Simulation summary

## Ni9FeMn2 (P4/mmm, No. 123)
WC results
net magnetic moment μ: 1.24 μB per atom

## CrNb2Hf2N5 (I4/mmm, No. 139), (001) in-plane biaxial strain of +2.4%, no out-of-plane cell relaxation
LDA results
net magnetic moment μ: 0.20 μB per atom

## Re3VNb2Ge3 (Ima2, No. 46)
GGA-PBE results
net magnetic moment μ: 0.00 μB per atom

## Sb2TaReO8 (I-4)
AM05 results
net magnetic moment μ: 0.00 μB per atom

## MnNbZr (Imma, No. 74), uniaxial [001] strain of +0.8%
PW91 results
net magnetic moment μ: 0.09 μB per atom

## NiCoFe2B2 (Pma2, No. 28), under biaxial strain of +0.5% in the (001) plane
GGA-PBEsol results
net magnetic moment μ: 0.73 μB per atom

## HgCo3C (Pm-3m, No. 221)
optB88-vdW results
net magnetic moment μ: 0.22 μB per atom

## wolframite-type ferrous tungstate, ↑↓↑↓ spin stacking of (001) planes
r²SCAN results
net magnetic moment μ: 0.00 μB per atom

## Sn2Cu3CdO8 (Imm2, No. 44)
GGA-PBEsol results
net magnetic moment μ: 0.07 μB per atom

## AlFeNaF6 (Imma, No. 74)
PBE+U results
net magnetic moment μ: 0.00 μB per atom

## copper manganese antimonide (F-43m, No. 216)
GGA-PBEsol results
remark: not the ground state
net magnetic moment μ: 1.41 μB per atom

## FeBiLaScO6 (R3, No. 146), uniaxial [0001] strain of +0.75%
GGA-PBEsol results
remark: not the ground state
net magnetic moment μ: 0.50 μB per atom